Simulation summary

ordered W0.5Mo0.5S1.5Te0.5 [P3m1, no. 156], Cl on the S site (site 1 of 3), 16.7% Cl doping by GGA-PBE (remark: doubtful) => net spin moment of the cell 0.001 μB, largest spin moment on one atom 0.001 μB
ordered Cs0.5Rb0.5BC7 [Cm, no. 8], neutral vacant B site, 36-atom supercell by PW91 => net spin moment of the cell 1 μB, largest spin moment on one atom 0.290 μB
Mg2ZnO3 [P-3m1, no. 164], neutral vacant Zn site, 48-atom supercell by LDA (remark: doubtful: the moment doesn't fit the electron count, so bands are partly filled on this k-mesh) => net spin moment of the cell 1.648 μB, largest spin moment on one atom 0.192 μB
ordered Ta1.5Nb0.5O5 [Pmm2, no. 25], W on the Ta site (7-fold site), on 1 of 6 sublattice sites by GGA-PBE (remark: doubtful) => net spin moment of the cell 0.332 μB, largest spin moment on one atom 0.115 μB